compound & space group & case & functional & remark & total magnetic moment per atom [μ_B/atom] & expt. \\
\hline
Zn$_{6}$CuMn & #123 & (001) in-plane biaxial strain of -2% & HSE & - & 0.49 & - \\
PtCo & #51 & - & AM05+SOC & not the ground state & 0.00 & PtCo (tetragonal, P4/mmm): saturation moment per atom = 1.18 μB (low temperature) \\
MoNbSeTe$_{3}$ & #156 & (0001) in-plane biaxial strain of -1.5% & LDA & - & 0.00 & - \\
SnMoO4 & I41md & - & r²SCAN & not the ground state & 0.33 & - \\
hexagonal Co$_{3}$N & - & - & PBEsol+SOC & - & 0.61 & - \\
CdIrF6 & R-3 & - & HISS & - & 0.12 & - \\
Fe3Ni3SbAs2 & P-62m & - & rev-vdW-DF2 & not the ground state & 0.74 & - \\
TiMoZrTe$_{6}$ & #146 & - & HSE & - & 0.26 & - \\